DFT results

InAs in F-43m, under a constant hydrostatic tension of 2 GPa, in shear on (111) along [11-2], other stresses relaxed, stress and strain counted from the hydrostatic state
functional: DFT (r2SCAN)
shortest In-As distance (among the unstrained crystal's neighbours, at the highest stress): 2.66 Å
longest In-As distance (among the unstrained crystal's neighbours, at the highest stress): 2.77 Å